formula & symmetry & method & lattice constant a [Å] & lattice constant c [Å] & density [g/cm³] & mean distance to the nearest neighbour [Å] & shortest distance between two atoms [Å] & experiment \\
\hline
HfSiV & P4/nmm & DFT-r2SCAN & 3.645 & 7.144 & 9.010 & 2.592 & 2.537 & a = 3.662, c = 7.135 Å (PbFCl type) \\